First-principles data

* single F-for-O substitution in an amorphous oxide with cation composition In:Ga:Zn = 2:3:1, at an O site originally bonded to Ga at 1.88 Å, Ga at 2.02 Å, Zn at 2.12 Å, In at 2.22 Å, Fermi level at the conduction band minimum, against ½F2 and ½O2: hybrid DFT (HSE06) (remark: a learned potential made the glass; not checked against measurements; one site in one model) E^f (q = +1) -0.49 eV, E^f (q = -1) 1.18 eV
* amorphous InGaZnO₄ (quenching rate = 270 K/ps) with one O atom replaced by N, at an O site originally bonded to Ga at 1.82 Å, In at 2.13 Å, In at 2.18 Å, Fermi level at the conduction band minimum, against ½N2 and ½O2: DD-PBE0 (remark: a learned potential made the glass; not checked against measurements, and a related check on crystals missed; a single hole may be bound too weakly; one site in one model) E^f (q = 0) 4.51 eV
* SiHF₂ on Ru(0001): optB88-vdW//rev-vdW-DF2 (remark: the same calculation in rev-vdW-DF2 missed its lab check) ΔE_f (vs. HF(g), SiH₄(g), H₂(g)) -4.40 eV
* hydrogen adatom on (CH₃)₃CN-precovered molybdenum (110) (2.9 × 10¹⁴ (CH₃)₃CN per cm²), 1.75 nm² cell: rev-vdW-DF2 (remark: this method missed its lab check on clean surfaces) H₂(g)-referenced formation energy -0.77 eV